First-principles data

Within DFT-HSE06, K2GaCoO4 (Pm) is found to have a net magnetic moment μ of 0.00 Bohr magnetons per atom.
Within DFT-r2SCAN, ScNiF₆ (R-3) (at p = 3 GPa) is found to have a net magnetic moment μ of 0.38 Bohr magnetons per atom.
EuB₂ (I4/mmm) was studied in DFT-PBEsol (remark: not the ground state), where its net magnetic moment μ equals 2.15 Bohr magnetons per atom.
Within optB86b-vdW+U, orthorhombic CuGeO₃ ((001) biaxial strain, ε_∥ = +1%, ε_⊥ = 0) (remark: not the ground state) is found to have a net magnetic moment μ of 0.20 Bohr magnetons per atom.
α-oxygen (O) (at p = 6 GPa) was studied in DFT (LDA), where its net magnetic moment μ equals 1.00 Bohr magnetons per atom.
Within r²SCAN+SOC, cubic LaFeO₃ is found to have a net magnetic moment μ of 0.85 Bohr magnetons per atom. Measurements on LaFeO3 (orthorhombic perovskite, Pnma) find a saturation moment per atom of 0.0088 μB (single crystal, in a saturating field, weak ferromagnetic moment of canted antiferromagnet).
Within DFT-r2SCAN, magnetite (Fe₃O₄) (at p = 15 GPa) (remark: doubtful: the run may have ended in a false, metastable or unconverged electronic or spin state) is found to have a net magnetic moment μ of 2.00 Bohr magnetons per atom. When Fe3O4 (inverse spinel, Fd-3m) at ambient pressure is measured, the saturation moment per atom is 0.58 μB (saturation at absolute zero).
MgMn3SeTe3 (C2) was studied in PBEsol+SOC, where its net magnetic moment μ equals 0.00 Bohr magnetons per atom.
Within DFT-HSE06, Ta₃Fe₃Ni₃AlGa₂ (Imm2) is found to have a net magnetic moment μ of 0.50 Bohr magnetons per atom.
Within WC, Nb₂V₂Au₃ (P3m1) (remark: not the ground state) is found to have a net magnetic moment μ of 0.19 Bohr magnetons per atom.
Within DFT-HSE06, MoAg₈ (I4/mmm) is found to have a net magnetic moment μ of 0.47 Bohr magnetons per atom.
Sr₂Fe₂OSe₂F₂ (I4/mmm) was studied in PBEsol+SOC, where its net magnetic moment μ equals 0.89 Bohr magnetons per atom.
Within PBEsol+SOC, Mn₂Sn (I4/mmm) is found to have a net magnetic moment μ of 1.38 Bohr magnetons per atom. In the lab, Mn2Sn (P63/mmc) shows a saturation moment per atom of 0.9 μB.
Within DFT-PBEsol, Mg₂EuAs₂ (P-3m1) ((0001) biaxial strain, ε_∥ = -1.5%, ε_⊥ = 0) is found to have a net magnetic moment μ of 1.40 Bohr magnetons per atom.
La2Mn3CoGe4 (C222) was studied in DFT-r2SCAN, where its net magnetic moment μ equals 1.33 Bohr magnetons per atom.
MnSc₂S₂Se₂ (P1) was studied in DFT (LDA), where its net magnetic moment μ equals 0.71 Bohr magnetons per atom.